According to r2SCAN+D4, the Cu₂BiSbS₄(11-20) surface [P3m1] has an ionization energy of 4.68 eV.